First-principles data

We ran DFT-PBEsol on ordered GeS0.5Te0.5 (space group R3m) (under biaxial strain of +1.5% in the (0001) plane) and found that its strain normal to the (0001) plane is -1.554 %.
When WN (tungsten mononitride) (space group P63mc) (under biaxial strain of -0.8% in the (0001) plane) is calculated with DFT (r2SCAN), the strain normal to the (0001) plane is 0.589 %.
We ran DFT (r2SCAN) on PdNi5Te6Se2 (space group R3m) (+1% biaxial strain in the (0001) plane) and found that its strain normal to the (0001) plane is -0.982 %.
When In3Ga2AsSb4 (space group R3m) (+1% biaxial strain in the (0001) plane) is calculated with DFT (r2SCAN), the strain normal to the (0001) plane is -0.522 %.